- HCO adsorbed on Al-terminated Al3Ti(110): rev-vdW-DF2 Bader net charge Q_ads -1.96 e, work function change upon adsorption at one adsorbate per 1.4 nm² -0.04 eV, upper end of the adsorbate's harmonic vibrational spectrum 2994 cm-1
- substrate-free HfO2 film with a thickness of 6 cation layers, cut parallel to the (100) plane of the polar Pca21 crystal, polar axis along c, 1 H2O adsorbed on each surface per 25 Å² cell: PBEsol on r2SCAN+rVV10 geometries (remark: not checked against measurements; sensitive to the arrangement of H) absolute vacuum-level difference between the two surfaces 0.00 eV
- reaction Ni(acac)2(g) + Si2H6(g) → NiSi2(s) + 2 CH3C(O)CHCCH2(g) + 2 H2(g) + 2 H2O(g), acac: acetylacetonate: ωB97M(2) with measured sublimation enthalpies and rev-vdW-DF2's formation energy of the solid (remark: the same calculation in ωB97M-V missed its lab check) change in enthalpy on reaction, ΔH, at 298 K 2.06 eV
- Al at the (11-21)[1-100] symmetric tilt grain boundary in hcp Ru, substituting for Ru 0.7 Å from the boundary plane, one solute atom per 0.84 nm²: DFT-r2SCAN (remark: this method missed its lab check) solute segregation energy, referenced to a substitutional site in bulk Ru (negative values favour segregation) -0.57 eV